Calculated properties

- Σ3 (112)[1-10] symmetric tilt grain boundary in rock-salt TiC: r2SCAN + Landauer transport (remark: this method missed its lab check on pure metals' clean boundaries) area-specific resistance 29.9 fΩ m², mean electron reflectivity 90.7 %, areal Landauer conductance 0.03038 ×10¹⁵ S/m²
- asymmetric 48.6° grain boundary (2 -5 0)/(-14 -1 8) (Σ87) in bcc Mo: PBEsol + Landauer transport (remark: the same calculation in r2SCAN missed its lab check) area-specific resistance 0.858 fΩ m², mean electron reflection probability for incidence from the (2 -5 0) grain 52.3 %, mean electron reflection probability for incidence from the (-14 -1 8) grain 51.3 %, areal Landauer conductance 0.6034 ×10¹⁵ S/m²
- C11b MoSi2(110) homojunction with an interfacial oxygen coverage of 15.5 atoms/nm², bottom-up layer sequence, 0° between close-packed rows: PBEsol + Landauer transport (remark: the same calculation in r2SCAN missed its lab check on sharp joins of pure metals; an idealized interface; sensitive to the cell, as the crystal has few channels; its magnetic state is unsure; a lower structure may exist) area-specific resistance 39.2 fΩ m², mean electron reflectivity 82.6 %, areal Landauer conductance 0.02107 ×10¹⁵ S/m²
- twin boundary on the (31-42) plane of hcp Re: PBEsol + Landauer transport (remark: the same calculation in r2SCAN missed its lab check) area-specific resistance 1.61 fΩ m², mean electron reflectivity 65.6 %, areal Landauer conductance 0.4076 ×10¹⁵ S/m²
- Σ3 (11-1)/(-1-15)[1-10] asymmetric tilt grain boundary in rock-salt HfN: r2SCAN + Landauer transport (remark: this method missed its lab check on pure metals' clean boundaries; may not be converged) area-specific resistance 1.82 fΩ m², mean electron reflection probability for incidence from the (11-1) grain 68.8 %, mean electron reflection probability for incidence from the (-1-15) grain 66.3 %, areal Landauer conductance 0.3708 ×10¹⁵ S/m²
- the (011) twin boundary in C54 TiSi2, with a the shortest axis and c the longest: r2SCAN + Landauer transport (remark: this method missed its lab check on pure metals' clean boundaries) area-specific resistance 0.824 fΩ m², mean electron reflectivity 33.5 %, areal Landauer conductance 0.4068 ×10¹⁵ S/m²
- the asymmetric 40.5° grain boundary (5 -14 3)/(-5 -13 6) (Σ23) in CsCl-type IrAl: PBEsol + Landauer transport (remark: the same calculation in r2SCAN missed its lab check on pure metals' clean boundaries; a form of nearly equal energy has another resistance; may not be converged) area-specific resistance 7.04 fΩ m², mean electron reflection probability for incidence from the (5 -14 3) grain 69.5 %, mean electron reflection probability for incidence from the (-5 -13 6) grain 69.9 %, areal Landauer conductance 0.09894 ×10¹⁵ S/m²
- CsCl-type RuAl(110) / CsCl-type RhAl(110) junction, stacking listed from the bottom, up to 0.1% strain, close-packed rows aligned: LAK + Landauer transport (remark: the same calculation in r2SCAN missed its lab check on sharp joins of pure metals; an idealized interface) area-specific resistance 2.89 fΩ m², mean probability of reflection for electrons arriving from the underlying RuAl 83.6 %, mean backscattering probability for electrons from the upper RhAl 44.0 %, areal Landauer conductance 0.2209 ×10¹⁵ S/m²
- Σ9 (552)/(-1-12)[1-10] asymmetric tilt grain boundary in bcc Nb: LAK + Landauer transport (remark: the same calculation in r2SCAN missed its lab check) area-specific resistance 0.574 fΩ m², mean electron reflection probability for incidence from the (552) grain 51.2 %, mean electron reflection probability for incidence from the (-1-12) grain 51.8 %, areal Landauer conductance 0.8970 ×10¹⁵ S/m²
- the fcc Ir(111) / D022 Al3Nb(112) junction, listed from the bottom up, matched at 13:3 surface cells, strained by up to 2.2%, each crystal's close-packed rows turned from the last one's by 21°: LAK + Landauer transport (remark: the same calculation in r2SCAN missed its lab check on sharp joins of pure metals; an idealized interface; sensitive to the cell, as the crystal has few channels) area-specific resistance 9.17 fΩ m², 1 − T̄ for electrons incident from the lower Ir (T̄ = mean transmission probability) 96.4 %, mean backscattering probability for electrons from the upper Al3Nb 25.6 %, areal Landauer conductance 0.06656 ×10¹⁵ S/m²
- (301) symmetric tilt boundary with tilt axis [010] in C11b WSi2: PBEsol + spin-orbit coupling + Landauer transport (remark: the same calculation in r2SCAN missed its lab check on pure metals' clean boundaries; may not be converged; sensitive to the cell, as the crystal has few channels) area-specific resistance 11.1 fΩ m², mean electron reflectivity 60.2 %, areal Landauer conductance 0.05408 ×10¹⁵ S/m²
- fcc Ir(111) / 4 atomic planes of fcc Rh(111) / fcc Ir(111) junction, stacked bottom to top, max. strain 0.8%, parallel close-packed directions, aligned electrodes: PBEsol + spin-orbit coupling + Landauer transport (remark: the same calculation in r2SCAN missed its lab check on sharp joins of pure metals; an idealized interface) area-specific resistance 0.0712 fΩ m², mean electron reflectivity 11.5 %, areal Landauer conductance 1.617 ×10¹⁵ S/m²